First-principles data

Task: estimate the LDA result for tetragonal AgAuCuPSe4 (I-4) (remark: doubtful: the cell and its end members may not have kept one structure).
Answer: Ag2CuPSe4–Au2CuPSe4 mixing energy (I-4 endmembers as reference) -0.056 meV/atom